{"formula": "Ga2Se3S2", "sg": "Cm", "xc": "PET-MAD-S 1.6 (machine-learned potential)", "remark": "doubtful: the cell and its end members may not have kept one structure", "ΔH_mix relative to Ga2Se5 (I4/m) and Ga2S5 (I4/m) [meV atom⁻¹]": -36.43}